Within strained cells' stresses (r²SCAN+rVV10), AgGaTe2 (I-42d) is found to have a longitudinal modulus, as AMSET was given it of 73 GPa.
Within r²SCAN, Ga5Mn2Hf (I4/mmm, no. 139) is found to have a volume of 15.3 Å³/atom.
the ZnNi6Sb (1 1 1) surface (Fm-3m, no. 225) was studied in r²SCAN, where its surface energy equals 1.60 J/m2.
Within r²SCAN, α-bismuth telluride is found to have a net magnetic moment of 0.00 μB/atom.
Within the Boltzmann equation for a metal (on r²SCAN's electron-phonon coupling, with PBEsol's spin-orbit correction), PtCuGa4 (P4/mmm) is found to have a mean free path of electrons at 300 K in r2SCAN, with any correction for spin-orbit coupling of 8.6 nm, a phonon-limited resistivity at 300 K of 11.67 μΩ cm, a resistivity at 300 K of a square wire 8 nm wide in r2SCAN, with any correction for spin-orbit coupling of 21.6 μΩ cm, a Drude lifetime of the electrons at 300 K in r2SCAN, with any correction for spin-orbit coupling of 7.6 fs, a ratio of the highest to the lowest resistivity by direction in r2SCAN, with any correction for spin-orbit coupling of 1.09 and a phonon-limited resistivity at 300 K along the best direction in r2SCAN, with any correction for spin-orbit coupling of 11.34 μΩ cm.
Within r²SCAN, the CoMnSi4 (2 1 3) surface (I4/m, no. 87) is found to have a surface energy of 1.52 J/m2.
CuZn2InSe4 (I-42m) was studied in HSE, where its volume equals 24.0 Å³/atom.
Hf3Te (I-4, no. 82) was studied in r²SCAN, where its volume equals 22.0 Å³/atom.